CaCo2Si2N [I4/mmm] was studied in DFT (r2SCAN), where its absorptive part of the interband relative permittivity at 0.5 eV equals 20, its absorptive part of the interband relative permittivity at 0.75 eV equals 15, its absorptive part of the interband relative permittivity at 1 eV equals 9.1, its absorptive part of the interband relative permittivity at 1.25 eV equals 8.7, its absorptive part of the interband relative permittivity at 1.5 eV equals 9.9 and its absorptive part of the interband relative permittivity at 2 eV equals 12.